{"compound": "α-cristobalite SiO2(101) with 4.9 single silanols per nm²", "system": "reaction O-BH2* + H2O → O-BH(OH)* + H2 (co-reactant's ligand exchange; following O-H* + BH3 → O-BH2* + H2; the grafted B is bonded to one O of the surface), 1.63 nm² cell", "method": "rev-vdW-DF2//r2SCAN+rVV10", "remark": "r2SCAN+rVV10 missed its lab check on barriers", "activation barrier (from the adsorbed state) [eV]": 0.71, "transition-state energy (relative to the separated reactants) [eV]": -0.15, "reverse barrier (from the adsorbed products) [eV]": 1.26}